Crystal	Symmetry	Theory	Result
Gd₃MgAlS₇	P6₃	r²SCAN	rms displacement of S along c at 298 K 0.087 angstrom; rms thermal displacement of S atoms normal to the c axis at 298 K 0.088 angstrom
Y3VO5(OH)3	P21/m	r2SCAN+U	rms displacement of Y along the a axis at 298 K 0.067 angstrom; square root of the b-axis mean-square displacement of Y at 298 K 0.069 angstrom; rms displacement of Y along c at 298 K 0.064 angstrom; rms displacement of V along the a axis at 298 K 0.057 angstrom; square root of the b-axis mean-square displacement of V at 298 K 0.065 angstrom; rms displacement of V along c at 298 K 0.065 angstrom
SrMgAsF	P4/nmm	r²SCAN	rms displacement of F along c at 298 K 0.109 angstrom; rms thermal displacement of F atoms normal to the c axis at 298 K 0.105 angstrom
double perovskite Sr₂YOsO₆	-	r²SCAN	rms displacement of Os along the a axis at 298 K 0.051 angstrom; square root of the b-axis mean-square displacement of Os at 298 K 0.051 angstrom; rms displacement of Os along c at 298 K 0.052 angstrom; rms displacement of O along the a axis at 298 K 0.087 angstrom; square root of the b-axis mean-square displacement of O at 298 K 0.091 angstrom; rms displacement of O along c at 298 K 0.089 angstrom
LaSnF₇	P2₁/c	r²SCAN	rms displacement of La along the a axis at 298 K 0.080 angstrom; square root of the b-axis mean-square displacement of La at 298 K 0.087 angstrom; rms displacement of La along c at 298 K 0.085 angstrom; rms displacement of Sn along the a axis at 298 K 0.086 angstrom; square root of the b-axis mean-square displacement of Sn at 298 K 0.088 angstrom; rms displacement of Sn along c at 298 K 0.081 angstrom
ZnNiAl₄O₈	R3m	r2SCAN+U	rms displacement of O along c at 298 K 0.066 angstrom; rms thermal displacement of O atoms normal to the c axis at 298 K 0.065 angstrom
Ba₃ZnRu₂O₉	P3̄m1	r²SCAN	rms displacement of O along c at 298 K 0.082 angstrom; rms thermal displacement of O atoms normal to the c axis at 298 K 0.083 angstrom
MgSi(BO₃)₂	R3̄	r²SCAN	rms displacement of O along c at 298 K 0.070 angstrom; rms thermal displacement of O atoms normal to the c axis at 298 K 0.057 angstrom
Mo₂Se₃S	P3m1	r2SCAN+rVV10	rms displacement of Mo along c at 298 K 0.077 angstrom; rms thermal displacement of Mo atoms normal to the c axis at 298 K 0.061 angstrom; rms displacement of Se along c at 298 K 0.080 angstrom; rms thermal displacement of Se atoms normal to the c axis at 298 K 0.072 angstrom; rms displacement of S along c at 298 K 0.081 angstrom; rms thermal displacement of S atoms normal to the c axis at 298 K 0.075 angstrom
MnAsS₄	C2/m	r2SCAN+rVV10	rms displacement of Mn along the a axis at 298 K 0.098 angstrom; square root of the b-axis mean-square displacement of Mn at 298 K 0.071 angstrom; rms displacement of Mn along c at 298 K 0.070 angstrom; rms displacement of As along the a axis at 298 K 0.114 angstrom; square root of the b-axis mean-square displacement of As at 298 K 0.077 angstrom; rms displacement of As along c at 298 K 0.079 angstrom
SrSe2O5	P-1	r²SCAN	rms displacement of Sr along the a axis at 298 K 0.095 angstrom; square root of the b-axis mean-square displacement of Sr at 298 K 0.101 angstrom; rms displacement of Sr along c at 298 K 0.102 angstrom; rms displacement of Se along the a axis at 298 K 0.102 angstrom; square root of the b-axis mean-square displacement of Se at 298 K 0.105 angstrom; rms displacement of Se along c at 298 K 0.103 angstrom
pilsenite (Bi₄Te₃)	R3̄m	r2SCAN+rVV10	rms displacement of Bi along c at 298 K 0.132 angstrom; rms thermal displacement of Bi atoms normal to the c axis at 298 K 0.113 angstrom; rms displacement of Te along c at 298 K 0.111 angstrom; rms thermal displacement of Te atoms normal to the c axis at 298 K 0.103 angstrom
Ta₂S₃	P6₃22	r²SCAN	rms displacement of Ta along c at 298 K 0.055 angstrom; rms thermal displacement of Ta atoms normal to the c axis at 298 K 0.057 angstrom; rms displacement of S along c at 298 K 0.065 angstrom; rms thermal displacement of S atoms normal to the c axis at 298 K 0.065 angstrom
Na₂PbI₄	Cmmm	r2SCAN+rVV10	rms displacement of Na along the a axis at 298 K 0.180 angstrom; square root of the b-axis mean-square displacement of Na at 298 K 0.188 angstrom; rms displacement of Na along c at 298 K 0.175 angstrom; rms displacement of Pb along the a axis at 298 K 0.165 angstrom; square root of the b-axis mean-square displacement of Pb at 298 K 0.155 angstrom; rms displacement of Pb along c at 298 K 0.141 angstrom
CaAl2As2	R-3m	r²SCAN	rms displacement of Ca along c at 298 K 0.104 angstrom; rms thermal displacement of Ca atoms normal to the c axis at 298 K 0.094 angstrom; rms displacement of Al along c at 298 K 0.088 angstrom; rms thermal displacement of Al atoms normal to the c axis at 298 K 0.094 angstrom; rms displacement of As along c at 298 K 0.094 angstrom; rms thermal displacement of As atoms normal to the c axis at 298 K 0.080 angstrom
YIn₃S₆	P2₁/m	r²SCAN	rms displacement of S along the a axis at 298 K 0.094 angstrom; square root of the b-axis mean-square displacement of S at 298 K 0.095 angstrom; rms displacement of S along c at 298 K 0.098 angstrom